otherwise clean Si0.5Ge0.5(001)-2×1 with its in-plane lattice constant fixed to that of Si (strain −2.0%), reaction PHC(CH3)3* → PC(CH3)3* + H* (decomposition of an adsorbed fragment; the group's H moves to a surface Ge atom that is three or more bonds from its site, and its P atom bonds to a surface Si atom that is two bonds from its site) at the two atoms of one dimer (Si-PHC(CH3)3 and Si-H), surface cell area 2.36 nm²
functional: rev-vdW-DF2//r2SCAN+rVV10
remark: r2SCAN+rVV10 missed its lab check on barriers; may be too high, as neighbouring dimers tilt alike at a saddle; one random arrangement of the alloy
barrier height: 0.95 eV
backward reaction barrier: 1.03 eV

SiO2(101) (α-cristobalite, 4.9 single silanols/nm²), reaction O-BCl(OH)* + H2O → O-B(OH)2* + HCl (co-reactant's ligand exchange; following O-H* + BCl3 → O-BCl2* + HCl and then O-BCl2* + H2O → O-BCl(OH)* + HCl; the grafted B is bonded to one O of the surface), 1.63 nm² surface cell
functional: rev-vdW-DF2//r2SCAN+rVV10
remark: r2SCAN+rVV10 missed its lab check on barriers
activation energy E_a measured from the adsorbed state: 0.43 eV
ΔE‡ relative to separated reactants: -0.26 eV
E(TS) − E(adsorbed products): 0.58 eV
effective activation barrier E_eff (maximum height of any state above any preceding state, desorption included): 0.45 eV